First-principles data

TlSmS2 (space group R-3m)
functional: r2SCAN+rVV10, without spin-orbit coupling, over all directions
electron band mass: 0.86 m₀

Cu3MgGaGeO6 (space group C2)
functional: r2SCAN
total magnetic moment per atom: 0.00 Bohr magnetons per atom

ScNi4Sn (space group F-43m)
functional: PBEsol
total magnetic moment per atom: 0.00 Bohr magnetons per atom

La8Ge5Se (space group I-4)
functional: r2SCAN
ρ_calc: 6.33 g/cm^3
signed distance to the hull of all other phases (positive above): 27 meV/atom
cohesive energy per atom: 4.93 eV/atom
density of states at the Fermi level: 1.03 per eV per atom

Ca2BiCl (space group I41/amd)
functional: r2SCAN
ρ_calc: 4.39 g/cm^3
signed distance to the hull of all other phases (positive above): 87 meV/atom
cohesive energy per atom: 3.58 eV/atom

BiMg2VO6 (space group Pnma)
functional: HSE06
theoretical E_g: 4.69 eV

Ba24AuIn16P31 (space group P1)
functional: HSEsol
volume: 29.4 Å^3/atom

Pr2SeS2 (space group Pnma)
functional: HSE06+D3
ρ_calc: 5.83 g/cm^3

CoSeS(100) surface (space group P213), slab: large
functional: r2SCAN
ΔE_Cl* (r2SCAN): -0.36 eV
E_ads of OH (r2SCAN): 0.50 eV
E_ads(Cl) − E_ads(OH) (r²SCAN): -0.86 eV

Ag8Ru8O27 (space group R3m), neutral missing oxygen atom (V_O), under oxygen-rich conditions
functional: r2SCAN
energy of formation: 0.11 eV

ScHf3Pt4Ge4 (space group P-43m)
functional: LDA
volume: 18.6 Å^3/atom

GaSnTaO6 (space group Pbcn)
functional: HSE06
theoretical minimum direct band gap: 5.26 eV
signed distance to the hull of all other phases (positive above): 30 meV/atom